Simulation summary

DFT (r2SCAN) gives hexagonal scandium monoselenide [P6_3/mmc, no. 194] a distance between the nearest scandium and selenium atoms of 2.68 Å.
r2SCAN+rVV10 predicts that Na3CdIn3Cl8 [R-3m] has a distance between the nearest cadmium and chlorine atoms of 2.65 Å, a distance between the nearest sodium and chlorine atoms of 2.77 Å and a distance between the nearest indium and chlorine atoms of 3.16 Å.
DFT (r2SCAN) gives orthorhombic PdSn3Y4 [Pmm2, no. 25] a distance between the nearest palladium and tin atoms of 2.87 Å, a distance between the nearest yttrium and palladium atoms of 2.96 Å, a minimum Sn–Sn interatomic distance of 3.01 Å and a distance between the nearest yttrium and tin atoms of 3.11 Å.
DFT (r2SCAN) gives tetragonal MoNb2Ru [P4/mmm, no. 123] a distance between the nearest niobium and molybdenum atoms of 2.75 Å and a distance between the nearest niobium and ruthenium atoms of 2.77 Å.